Compound	Symmetry	Case	Functional	Formation energy [eV per atom]
Na2LiAuTe2	C2/c	-	r2SCAN+rVV10	-0.84
La₃Sb	Cmcm	-	r²SCAN	-0.75
Dion–Jacobson layered perovskite CsBa₂Ta₃O₁₀	-	-	HSE06	-2.99
TaNbSe₂Cl₂	P3m1	-	optB86b-vdW	-1.15
AgAlSnSe₄	I4̄	-	r2SCAN+rVV10	-0.58
MgZnS2	I-42d	-	r²SCAN	-1.30
CsP₂	P2₁/m	spin-unpolarized	r2SCAN+rVV10	-0.49
phenakite-type LiAlGeO₄	-	-	r2SCAN+rVV10	-2.54
MoRe2Tc3	P-62m	-	r²SCAN	0.09
Rb₂Au₃Zn₃	P3m1	-	r2SCAN+rVV10	-0.21
Ca2Br3F	Pnma	-	vdW-DF3-opt2	-2.56
CsAuS₂	P4/mbm	-	r²SCAN	-0.71